DFT results

RPBE run on Ta₈W₇Au₆ intermetallic (space group Fmmm), (001) surface (remark: on (001), next to Au and Ta) finished: H₂ dissociation TS energy (RPBE) = 0.81 eV, RPBE energy of H₂ fragments coadsorbed on neighboring sites = 0.45 eV
RPBE run on Ti₇Rh₁₀Ga₃ intermetallic (space group Cm), (001) surface (remark: on the first side of (001), nearest to Ti, at a higher saddle than the lowest, with the bond at 0.91 Å) finished: H₂ dissociation TS energy (RPBE) = 0.15 eV